nitrogen on the oxygen site with added fluorine near the interface of a-HfO2 on a-In2O3, 0.6 Å deep in a-In2O3, measured from interface 1 by HISS (remark: one site in one model; one charge is only metastable; the glass itself may hold the carrier; its depth differs with its charge; the same calculation in HSE06 missed its lab check) → Et − Ev (-1/-2), a-In2O3 3.07 eV